Formula	Symmetry	Functional	Remark	Formation energy referenced to the Pnma phases of CaCO₃ and CdCO₃ [meV/atom]
monoclinic C₂CaCdO₆	P2₁/c	r2SCAN	doubtful: the cell and its end members may not have kept one structure	-2.737